Compound & System & Functional & Remark & Interatomic distance between bonded Rh and H atoms [Å] & Lower end of the Rh–Rh bond-length range [Å] & Maximum bond distance r_max(Rh–Rh) [Å] \\
\hline
pristine Rh(111) & surface Rh atom (bonded to H and 9 Rh; level with the adsorbate-free surface's top heavy atom; one of 2 alike) beside reacted SiHCl3 (split into Cl2Si (on Rh), H (on Rh) and Cl (on Rh)), 1.01 nm⁻² coverage & r2SCAN+rVV10 & other products may be lower & 1.86 & 2.66 & 2.70 \\